Calculated properties

Calculations on Be₂AsBr (Pna2₁) with r2SCAN+rVV10 yield an atomic volume of 18.5 Å³/atom.